crystal	space group	method	result
Sr4YTi5O15	C2/m	r2SCAN+U	average Sr Bader charge 1.63 e; average Y Bader charge 2.29 e; average Ti Bader charge 2.32 e; average O Bader charge -1.36 e
Hf<sub>5</sub>N<sub>4</sub>	I4/m	r2SCAN	wavelength at the reflectance minimum 700 nm; reflectance at the dip 57 %
AuNiF<sub>6</sub>	R-3	r2SCAN+U shifted to the HSE06 gap	theoretical E<sub>onset</sub> − E<sub>g</sub> 0.39 eV; absorption threshold for vertical transitions at α = 10 μm⁻¹ 2.96 eV; α at 589 nm (direct transitions only) 0.00 per μm; ideal solar cell efficiency η (thickness L = 0.5 μm, direct absorption) 8.8 %
C<sub>14</sub>H<sub>16</sub>N<sub>2</sub>	P2<sub>1</sub>/c	r2SCAN+rVV10	electric field gradient V<sub>zz</sub> at N -10.4 ×10²¹ V/m²; asymmetry parameter η of the N EFG tensor 0.17; size of the N NMR quadrupolar coupling C<sub>Q</sub> 5.13 MHz; highest-frequency N NQR line 4.06 MHz